First-principles data

When melt-quenched amorphous Sb42S23Ge18Te17 is calculated with r²SCAN with HSE06's shift (remark: a learned potential made the glass; this method failed a lab check: Tauc gap, between like materials), the calculated E_Tauc is 0.441 eV.
When a-Ni50B38W12 is calculated with r2SCAN meta-GGA (remark: a learned potential made the glass), the vibrational specific heat (harmonic, T = 100 K) is 0.174 kJ/(kg K), the vibrational specific heat (harmonic, T = 150 K) is 0.249 kJ/(kg K), the vibrational specific heat (harmonic, T = 200 K) is 0.301 kJ/(kg K), the vibrational specific heat (harmonic, T = 250 K) is 0.338 kJ/(kg K), the vibrational specific heat (harmonic, T = 300 K) is 0.363 kJ/(kg K) and the vibrational specific heat (harmonic, T = 400 K) is 0.395 kJ/(kg K).